Simulation summary

When the Mo_Ga defect in delafossite copper gallium oxide (25% Mo) is calculated with r²SCAN, the total spin moment ms of the cell is 3 μ_B.
When Cl2F4LuY (No. 139) is calculated with HSE06@PBE, the calculated energy band gap is 7.2 eV.
When the Ga_Al defect in tetragonal AlPt3 (No. 127) (1 in 8) is calculated with r²SCAN, the lattice parameter a is 5.475 Å, the c is 7.886 Å, the mean dopant–neighbour distance over the 10 closest atoms is 2.693 Å and the change in average atomic volume is 0.182 %.
When the Zn_Ge defect in Cu2GeO4 (No. 15) (1 in 4) is calculated with LDA, the total spin moment ms of the cell is 0.005 μ_B and the largest local spin magnetic moment μ_spin is 0.024 μ_B.
When Na substituting for Ca (site 1 of 2) in Ca2Al3Si4 (P21) (1 in 8) is calculated with r²SCAN, the electronic density of states near the Fermi level (within about 0.4 eV) is 0.313 states/eV per atom.
When the Be_Cu defect in Al3Cu2 (No. 164) (1 in 12) is calculated with MACE-MPA-0 (machine-learned potential), the substitutional energy is 0.9 eV.
We ran GGA-PBEsol on a (10-10)-oriented Al5Si surface (No. 189) (16.9 Å film) and found that its workfunction is 4.1 eV.
We ran r²SCAN on a (1 1 0)-oriented AgHfInS3 surface (No. 63) (10.5 Å film) and found that its avg. NN distance rNN is 2.504 Å, its film thickness t from the outermost nuclear positions is 9.773 Å and its shortest nearest-neighbor distance is 2.365 Å.
We ran r²SCAN+rVV10 on a sheet of LiCrBr4 (P2/m) (2 layers) and found that its magnetic moment per atom is 0.5 Bohr magnetons per atom.
When a (0 1 0)-oriented strontium zinc oxide surface (No. 62) (8.3 Å film) is calculated with HSE06, the electron affinity is 2.1 eV.
When the V_Pt^0 defect (4-fold site) in AgGe4La2Pt3 (No. 115) (30-atom cell) is calculated with r²SCAN, the electronic density of states near the Fermi level (within about 0.4 eV) is 0.408 states/eV per atom.
We ran optPBE-vdW on the V_Pt^0 defect in A15 PtTa3 (32-atom cell, Ta-rich) (remark: doubtful: it includes the strain energy of another functional's geometry) and found that its formation enthalpy is 2.9 eV.
When a (11-20)-oriented MgPb3S5Sn surface (No. 160) (8.1 Å film) is calculated with SCAN (remark: doubtful: it includes the strain energy of another functional's geometry), the γ_surf is 0.3 J/m2.
When the F_O defect in O6RuSrTe (No. 149) (1 in 18) is calculated with GGA-PBEsol, the substitutional energy is -0.7 eV.
When the (001) surface of Pb2SO4F2 (C2/c) (4.1 Å film) is calculated with LDA, the electron affinity is 2.0 eV.
When a thin (100)-oriented layer of Cu5Pd7 (about 7 Å thick ({10-10} on the underlying hexagonal axes), with Zn for the outermost Cu) is calculated with GGA-PBEsol, the electronic density of states near the Fermi level (within about 0.2 eV) is 1.165 states/eV per atom.